{"compound": "hexagonal GaN", "system": "nitrogen-silicon pair (N_i–Si_Ga), charge +1, Cs symmetry, local vibrational mode: the 2nd highest of 11, shared by the defect's N and Si", "method": "r²SCAN", "fraction of the mode's kinetic energy localized on the defect's N atom": 0.62, "fraction of the mode's kinetic energy localized on the defect's Si atom": 0.25, "normalised kinetic energy distribution (KED) weight in the mode for a neighbouring N atom 1.35 Å away from the defect's N": 0.08, "angle of the mode eigenvector to the crystallographic c axis at the defect's nitrogen atom [deg]": 42}